Calculated properties

NixCu1−xWO4 (x = 0.75) [P2/c], random substitutional alloy by r2SCAN+U => volume 10.8 Å³ per atom
CoxZn1−xPt (x = 0.5) [P4/mmm], random substitutional alloy by r2SCAN meta-GGA => volume 13.9 Å³ per atom
NiS6F2 [C2/m] by r2SCAN+rVV10 => volume 17.2 Å³ per atom
Ta1−xNbx (x = 0.25) [Im-3m], random substitutional alloy by r2SCAN meta-GGA => volume 18.1 Å³ per atom